Calculated properties

CdMnS2 in Cm, -2.4% uniaxial strain along [010], other dimensions held; PET-OMat-S (machine-learned potential); energy difference ΔE with respect to the unstrained lattice: 3.438 meV per atom; uniaxial stress (tension positive): -1.936 GPa
HfZrSnS₆ in P3m1, +2% (0001) biaxial strain; PET-OMat-S+D3(BJ) (machine-learned potential); energy difference ΔE with respect to the unstrained lattice: 8.623 meV per atom; average in-plane normal stress (+ tensile, − compressive): 3.010 GPa
MgZnO₂ in P4/mmm, under biaxial strain of -2.25% in the (100) plane, other dimensions fixed; revPBE+D3(BJ); energy difference ΔE with respect to the unstrained lattice: 12.79 meV per atom; average in-plane normal stress (+ tensile, − compressive): -10.06 GPa
pretulite (ScPO₄), under biaxial strain of +1% in the (001) plane, other dimensions fixed; PET-OMat-S (machine-learned potential); energy difference ΔE with respect to the unstrained lattice: 1.883 meV per atom; average in-plane normal stress (+ tensile, − compressive): 2.694 GPa